## tetragonal Hf2ZnIn (110) [P4/mmm], 6.4 Å thick film
DFT (PBEsol) results
density of states within about 0.2 eV of the Fermi level: 1.089 states/eV per atom

## tetragonal TaPd5Zn4 (110) [P4/mmm], 8.0 Å thick film
r²SCAN+SOC results
density of states within about 0.2 eV of the Fermi level: 0.501 states/eV per atom

## tetragonal Mg4ScSe5 (100) [I4/mmm], 3.8 Å thick film
DFT (PBEsol) results
density of states within about 0.2 eV of the Fermi level: 0.762 states/eV per atom

## Fe2Ge, slab cut parallel to the (110) plane, approximately 11 Å thick, with Ru on the outermost Fe sites
DFT (PBEsol) results
density of states within about 0.2 eV of the Fermi level: 0.915 states/eV per atom
spin polarisation near the Fermi level: -12.37 %
largest spin moment on one atom: 2.171 μB

## tetragonal BaScAs (101) [P4/nmm], 4.0 Å thick film
DFT (r2SCAN) results
density of states within about 0.2 eV of the Fermi level: 1.567 states/eV per atom

## tetragonal Ta5Mo4Ni [P4/mmm]
DFT (PBEsol) results
density of states within about 0.2 eV of the Fermi level: 0.782 states/eV per atom

## ZrCoBC [P4/nmm], (100) surface, 8.4 Å film
hybrid DFT (HSE06) results
density of states within about 0.2 eV of the Fermi level: 0.239 states/eV per atom

## Ti2NiAl3, (10-10) film, about 9 Å thick (on the ordered crystal's own axes), with Cu for the outermost Al
DFT (r2SCAN) results
density of states within about 0.2 eV of the Fermi level: 0.671 states/eV per atom
spin polarisation near the Fermi level: 2.31 %
largest spin moment on one atom: 0.960 μB

## rhombohedral Zr4CuC2N (11-20) [R-3m], 8.2 Å thick film
DFT (PBEsol) results
density of states within about 0.2 eV of the Fermi level: 0.470 states/eV per atom

## trigonal BaYZn2Ge2 [P-3m1]
DFT (r2SCAN) results
density of states within about 0.2 eV of the Fermi level: 0.554 states/eV per atom

## tetragonal TaWMoSi6 [I4mm]
r²SCAN+SOC results
density of states within about 0.2 eV of the Fermi level: 0.187 states/eV per atom

## Ru3Rh3Co [R3m]
DFT (PBEsol) results
density of states within about 0.2 eV of the Fermi level: 1.177 states/eV per atom
spin polarisation near the Fermi level: -6.78 %
largest spin moment on one atom: 1.756 μB

## orthorhombic ZrTa5Mo6 (001) [Immm], 13.6 Å thick film
DFT (r2SCAN) results
density of states within about 0.2 eV of the Fermi level: 0.885 states/eV per atom

## NbRh2Al, slab cut parallel to the (110) plane, approximately 8 Å thick, with Sn on the outermost Al sites
DFT (r2SCAN) results
density of states within about 0.2 eV of the Fermi level: 0.703 states/eV per atom

## monoclinic Sr3Cu2In4 (110) [C2/m], 12.9 Å thick film
hybrid DFT (HSE06) results
remark: doubtful: the cells may differ in a second way, such as a distortion that only some of them made, so their differences needn't come from the stated change
density of states within about 0.2 eV of the Fermi level: 0.594 states/eV per atom

## CaY4Pt5, slab cut parallel to the (101) plane, thickness ≈ 10 Å, indexed as {510} in the underlying cubic cell, Pd substituted for the outermost Pt
BLYP results
density of states within about 0.2 eV of the Fermi level: 0.568 states/eV per atom

## IrPd2Sn4, slab cut parallel to the (10-11) plane, ≈11-Å-thick layer, indices in the ordered crystal's lattice basis
DFT (r2SCAN) results
density of states within about 0.2 eV of the Fermi level: 0.497 states/eV per atom

## tetragonal MoRu3Si2 [P4/mmm]
hybrid DFT (HSE06) results
density of states within about 0.2 eV of the Fermi level: 0.276 states/eV per atom

## ScNi2B2C [I4/mmm]
DFT (PBEsol) results
density of states within about 0.2 eV of the Fermi level: 0.523 states/eV per atom

## orthorhombic ScTiGe4 (010) [Amm2], 5.6 Å thick film
DFT (PBEsol) results
density of states within about 0.2 eV of the Fermi level: 0.792 states/eV per atom

## La3Co2Ge4 [C2/m], (010) surface, 4.2 Å film
hybrid DFT (HSE06) results
density of states within about 0.2 eV of the Fermi level: 0.458 states/eV per atom

## monoclinic La2PdIn2 [C2/m]
hybrid DFT (HSE06) results
density of states within about 0.2 eV of the Fermi level: 0.591 states/eV per atom

## tetragonal Y3Ru2Ni [P4/mmm]
DFT (LDA) results
density of states within about 0.2 eV of the Fermi level: 0.393 states/eV per atom

## HfZr2Rh3, (001) film, about 15 Å thick (on the ordered crystal's own axes), with Ni for the outermost Rh
OFR2 results
density of states within about 0.2 eV of the Fermi level: 0.634 states/eV per atom

## trigonal CoSeS [P3m1], two-dimensional structure, 2-layer slab
rVV10 results
density of states within about 0.2 eV of the Fermi level: 0.752 states/eV per atom

## orthorhombic GdRu2B2 (010) [Fddd], 4.4 Å thick film
HSEsol results
density of states within about 0.2 eV of the Fermi level: 0.467 states/eV per atom
spin polarisation near the Fermi level: 2.20 %
largest spin moment on one atom: 7.060 μB

## rhombohedral Zr2AlC [R-3m]
hybrid DFT (HSE06) results
density of states within about 0.2 eV of the Fermi level: 0.240 states/eV per atom
mean Fermi velocity: 6.559 10⁵ m/s

## tetragonal Ti4Mo (100) [I4/m], 7.2 Å thick film
hybrid DFT (HSE06) results
density of states within about 0.2 eV of the Fermi level: 0.842 states/eV per atom

## rhombohedral Pd2NiAu (11-20) [R-3m], 8.3 Å thick film
AM05 results
density of states within about 0.2 eV of the Fermi level: 1.498 states/eV per atom
spin polarisation near the Fermi level: -68.86 %
largest spin moment on one atom: 0.971 μB

## Ta2WMn, (100) film, about 9 Å thick ({110} on the underlying cubic axes), with Fe for the outermost Mn
HSE12s+SOC results
density of states within about 0.2 eV of the Fermi level: 0.567 states/eV per atom

## trigonal Mo2Zn (10-10) [P-3m1], 11.5 Å thick film
DFT (PBEsol) results
density of states within about 0.2 eV of the Fermi level: 0.750 states/eV per atom

## tetragonal LaNiRhSn2 (100) [P4/nmm], 6.6 Å thick film
DFT (r2SCAN) results
density of states within about 0.2 eV of the Fermi level: 0.869 states/eV per atom